DFT results

We ran LC-ωPBE-D3(BJ)/SMD//B3LYP-D4 on Si–Si bond rupture in aqueous medium with OH⁻ as the etching species (silicon represented by the cluster Si(OH)3–SiH3) (microsolvated by 3 extra waters, 1 mol/L etchant, associative route) (remark: this method missed its lab check; the change with temperature is unreliable) and found that its log10 of the Eyring rate constant per bond (s⁻¹) at 80 °C and 1 M etchant is 5.2.
We ran r²SCAN-D4//ωB97X-D3(BJ) on the gas-phase dissociative ionization e⁻ + Mo(iPrCp)2 → Mo(iPrCp)⁺ (rearranged) + iPrCp + 2 e⁻ (remark: not checked against measurements) and found that its minimum energy thermochemically required for the reaction at 0 K is 10.83 eV.